Simulation summary

Q: What does PBEsol give for epsilon-Co$_{3}$N ((11$\bar{2}$0) biaxial strain, ε$_{∥}$ = -2.25%, ε$_{⊥}$ = 0)?
A: The DOS near E$_{F}$ (about ±0.2 eV) is 1.198 states/eV per atom, the spin polarisation near the Fermi level is -34.22 %, the largest single-site spin moment (m$_{max}$) is 0.735 μB, the total energy per atom referenced to zero strain is 17.89 meV per atom and the avg. in-plane stress (+ = tension) is -14.65 GPa.

Q: What does r2SCAN+rVV10 give for CuSn2 (Fm-3m) (remark: doubtful)?
A: The DOS near E$_{F}$ (about ±0.2 eV) is 0.463 states/eV per atom and the mean Fermi speed is 11.27 10⁵ m/s.

Task: estimate the PBEsol result for Cu3Pt (R-3m).
Answer: DOS near E$_{F}$ (about ±0.2 eV) 0.416 states/eV per atom and mean Fermi speed 6.831 10⁵ m/s

Task: estimate the r²SCAN result for Ta$_{2}$CoAl$_{3}$ (R$\bar{3}$m) (at p = 5 GPa).
Answer: DOS near E$_{F}$ (about ±0.2 eV) 0.731 states/eV per atom, orientationally averaged unscreened plasma frequency 3.475 eV, bare in-plane plasma frequency ω$_{p}$,ab 3.371 eV, mean ρ$_{0}$ × λ over crystal directions 13.83 10⁻¹⁶ Ω m², ρ$_{0λ}$ within the basal plane 14.72 10⁻¹⁶ Ω m² and product of resistivity and electron mean free path along the c direction 12.33 10⁻¹⁶ Ω m²

Q: What does r²SCAN give for Mo$_{3}$Ru$_{4}$Al (Cmmm) (in the Ta$_{3}$Ru$_{4}$Al lattice)?
A: The DOS near E$_{F}$ (about ±0.2 eV) is 0.976 states/eV per atom.

Task: estimate the HSE06 result for WTi$_{3}$C$_{4}$ (Pmm2).
Answer: DOS near E$_{F}$ (about ±0.2 eV) 0.529 states/eV per atom

Task: estimate the PBEsol result for CoNiB2 (Amm2).
Answer: DOS near E$_{F}$ (about ±0.2 eV) 0.512 states/eV per atom, mean Fermi speed 3.297 10⁵ m/s, polycrystalline shear modulus in the Voigt-Reuss-Hill approximation 138.9 GPa, Hill-averaged Young's modulus 361.6 GPa, isotropic Poisson ratio (VRH) 0.301 and longitudinal sound speed in the polycrystalline material 8.071 km/s

Task: estimate the HISS result for Ti$_{3}$MoAl$_{4}$ (C2/m).
Answer: DOS near E$_{F}$ (about ±0.2 eV) 0.432 states/eV per atom

Q: What does HISS give for Cd3SnS4 (P4/mmm) (on the lattice of Pb3SnS4)?
A: The DOS near E$_{F}$ (about ±0.2 eV) is 0.041 states/eV per atom.

Q: What does HISS give for ZrNbCN (P2$_{1}$/m)?
A: The DOS near E$_{F}$ (about ±0.2 eV) is 0.264 states/eV per atom.

Q: What does r²SCAN give for BaCdIn$_{3}$ (I$\bar{4}$m2) (ε_[100] = -1%, uniaxial)?
A: The DOS near E$_{F}$ (about ±0.2 eV) is 0.298 states/eV per atom, the total energy per atom referenced to zero strain is 0.420 meV per atom and the uniaxial stress (tension positive) is -0.591 GPa.

Q: What does optB88-vdW give for RhIr$_{2}$ (P$\bar{3}$m1)?
A: The DOS near E$_{F}$ (about ±0.2 eV) is 1.014 states/eV per atom and the mean Fermi speed is 6.203 10⁵ m/s.